First-principles data

Q: What does HSE06 give for kieserite-type MnSeO4·H2O?
A: The computed direct band gap is 3.94 eV.

Q: What does HSE06 give for PbNaBrF2 (P4mm)?
A: The computed direct band gap is 4.89 eV, the computed energy gap including spin-orbit interaction is 3.97 eV and the computed direct band gap with SOC is 4.44 eV.